First-principles data

- amorphous In-Ga-Zn-O (In:Ga:Zn = 5:1:3), O atom (bonded to 3 In and 1 Zn at 2.01 to 2.24 Å), melt-quench model no. 6, without defects: r2SCAN (remark: such values missed their lab check; a learned potential made the glass) C_Q(¹⁷O) -2.33 MHz, asymmetry parameter of the nuclear quadrupole interaction 0.27
- amorphous In-Ga-Zn-O (In:Ga:Zn = 1:4:1), O atom (bonded to 1 In, 1 Ga and 1 Zn; 3.18 Å from the defect) at interstitial H (charge +1; as a hydroxyl; nearest metals Ga at 2.4 Å, In at 2.7 Å, Ga at 3.0 Å, Zn at 3.1 Å and Ga at 3.4 Å): LAK on r²SCAN geometries (remark: such values missed their lab check; a learned potential made the glass) C_Q(¹⁷O) 5.22 MHz